Compound  Space group  Functional  Remark  Result
La$_{2}$Pt  I4/mcm, tetragonal  PET-OMat-S (machine-learned potential)  -  Voigt–Reuss–Hill shear modulus 14.10 GPa; Hill Young's modulus E$_{H}$ 38.98 GPa; C11 91.12 GPa; C12 59.18 GPa; C13 31.31 GPa; C33 78.54 GPa
HfTi2AlB  P4/mmm  PET-OMat-S (machine-learned potential)  without LO-TO splitting  highest phonon wavenumber at q = 0 (without LO–TO splitting) 679 cm^-1
TaZr$_{2}$TiN$_{2}$  Amm2, orthorhombic  DFT (LDA)  -  calculated energy gap 0.00 eV
GaAl$_{3}$N$_{3}$P  Amm2, orthorhombic  vdW-DF3-opt2  -  min. optical phonon freq. at Γ (imag. as negative) 96.41 cm^-1